First-principles data

1. ordered PtS₁.₅Se₀.₅ in C2/m, two-dimensional (2D) nanosheet, number of layers: 1: HSE06+D3 computed band gap 2.36 eV
2. Cs₂MoOCl₅(100) surface in I4mm, 7.2 Å thick layer: HSE12s computed band gap 3.26 eV